At the AMSET without the carriers' screening of phonons (r²SCAN's bands fitted to HSE06's, without spin-orbit coupling) level, chalcopyrite ZnSiAs2 [I-42d] (temperature: 600, bands: hse06, carriers: holes, doping: 19) shows a μ_p at 600 K from AMSET of 117 cm² V⁻¹ s⁻¹, a hole drift mobility along the second-best axis at T = 600 K from AMSET of 111 cm² V⁻¹ s⁻¹, a fraction of hole scattering due to polar phonons in the pure crystal at 600 K of 86 %, a hole POP scattering rate at 600 K (undoped crystal) of 31.5 per ps, a μ_p from AMSET at 600 K and 10¹⁹ holes/cm³ of 71 cm² V⁻¹ s⁻¹ and an AMSET electrical conductivity at 600 K for a hole concentration of 10¹⁹ cm⁻³ of 113 S/cm.